Calculated properties

Compound & Symmetry & System & Method & Remark & net magnetization [μ_B/atom] & observed \\
\hline
GdNi$_{5}$ & P6/mmm, hexagonal & - & GGA-PBEsol & - & 1.37 & saturation moment per atom 1.13 μB \\
DyTi2InGa3 & Fmm2 & +5.4% shear strain between [001] and [010] & GGA-PBEsol & doubtful: the cells may be in different spin or electronic states, so their differences needn't come from the stated change & 0.66 & - \\
Fe$_{2}$Co & P-3m1, trigonal & (0001) in-plane biaxial strain of -1.2% & HSE12s & - & 2.64 & - \\
UPt2Si2 & P4/nmm & - & HSE & - & 0.43 & - \\
VSn3Se8 & P-3m1 & - & r²SCAN & - & 0.12 & - \\
Cd$_{2}$Fe$_{3}$Ge & R-3m, rhombohedral & - & r²SCAN & - & 1.22 & - \\
Fe$_{2}$Co$_{5}$Ni & I4/mmm, tetragonal & - & r²SCAN & - & 1.91 & - \\
FePd$_{2}$Cu & I4/mmm, tetragonal & moments aligned in the same direction & HSE & - & 1.02 & - \\